triclinic SbI3F8 (P-1) by r2SCAN+D3(BJ)-ATM → V/N 22 Å3/atom
tetragonal WGeSi (I4mm), (100) surface plane, t_film = 8.2 Å by PET-OMAD-S (machine-learned potential) → γ_surf 2.4 J/m2
monoclinic NbTa3As4P4 (Cm) by PBEsol → mean interatomic distance between niobium and its 11 nearest neighbouring atoms 2.783 Å, mean interatomic distance between tantalum and its 11 nearest neighbouring atoms 2.792 Å
PtSSe, P substituting for Se in a sheet, 1 in 12 by SevenNet-l3i5 (machine-learned potential) → substitutional energy 0.0 eV
trigonal MoSSe (P-3m1), two-dimensional (2D) nanosheet, 4 monolayers by PBE+D3(BJ) → IP 5.3 eV
monoclinic SiGe5N8 (Pm), neutral Ge self-interstitial, relative to the pure elements, supercell of 28 atoms by r2SCAN (remark: doubtful: it includes the strain energy of another functional's geometry) → defect formation enthalpy ΔHf 5.2 eV
cubic Th3Y (Pm-3m), (111) surface plane, t_film = 11.5 Å by MACE-MPA-0 (machine-learned potential) → γ_surf 0.9 J/m2
3C-elemental silver, (001) surface plane, t_film = 8.1 Å by PBE → E_vac − EF 4.2 eV; vs expt.: work function = 4.64 eV (fcc, single crystal, (001) face)
cubic Si4GeC3 (P-43m), neutral Si on the Ge site, supercell of 32 atoms by LDA (remark: doubtful) → DOS near EF (about ±0.4 eV) 0.101 states/eV per atom
cubic Pb3SnS4 (Pm-3m) by PBE → ρ_calc 6.763 g/cm^3, mean nearest-neighbor separation 2.987 Å, unit cell dimension a 5.974 Å, mean interatomic distance between lead and its 6 nearest neighbouring atoms 2.987 Å, mean interatomic distance between tin and its 6 nearest neighbouring atoms 2.987 Å
orthorhombic MoWSi4 (Cmme) by PET-OMat-S (machine-learned potential) → softest optical mode frequency at q = 0 (negative if unstable) 124.3 1/cm
cubic RuGe (Pm-3m), (110) surface plane, t_film = 6.4 Å by PBEsol → γ_surf 1.6 J/m2
hexagonal MoSeTe (P-6m2), As incorporated on the Se sublattice, 1 of 8 replaced by revPBE (remark: doubtful: it includes the strain energy of another functional's geometry) → substitutional energy 1.2 eV
MnP-type IrSi (Pnma), (001) surface, 6.3 Å film by PBEsol → γ_surf 2.4 J/m2
monoclinic SnHf2S6 (C2/m) by HSE06@PBE → theoretical bandgap energy 1.6 eV
hexagonal VMoS4 (P-6m2), Fe incorporated on the vanadium sublattice, 1 of 4 replaced by PBE+D3(BJ) → DOS near EF (about ±0.4 eV) 0.157 states/eV per atom, spin polarisation of the electronic states near the Fermi level -4.20 %, cell spin magnetic moment 0.339 μ_B, highest spin magnetic moment among all atomic sites 0.132 μ_B
ScAlO3 perovskite (Pnma), (001) surface, 7.5 Å film by PBE → γ_surf 1.6 J/m2
Zr2As3Se (P4mm), neutral H interstitial, 24-atom cell, from the pure elements by rVV10 (remark: doubtful: it includes the strain energy of another functional's geometry) → defect formation enthalpy ΔHf 1.2 eV
monoclinic AlGa4As5 (Cm) by SevenNet-0+D3(BJ) (machine-learned potential) → softest optical mode frequency at q = 0 (negative if unstable) 40.50 1/cm
monoclinic InAg (C2/m), (100) surface plane, t_film = 7.3 Å by PBE (remark: doubtful) → DOS near EF (about ±0.2 eV) 0.428 states/eV per atom
LiCu2Cd (P63/mmc) by PET-MAD-S 1.6 (machine-learned potential) → C44 20.74 GPa
rhombohedral TiSiC2 (R3m), neutral Ti vacancy, relative to the pure elements, supercell of 28 atoms by PBEsol → defect formation enthalpy ΔHf 7.7 eV
trigonal SnTiS4 (P-3m1), Br incorporated on the S sublattice (next to 3 Ti), -1.2% biaxial strain in the (0001) plane, 1/16 doping by PBE+D3(BJ) → substitutional energy -0.4 eV
monoclinic Bi4AsTe4Cl (C2/m), two-dimensional (2D) nanosheet, 1L by PBE+D3(BJ) → IP 4.9 eV